First-principles data

compound & symmetry & system & functional & ionisation energy [eV] \\
\hline
monoclinic NaGaAs(001) surface & C2/m & 7.1 Å thick film & vdW-DF-C09 & 2.89 \\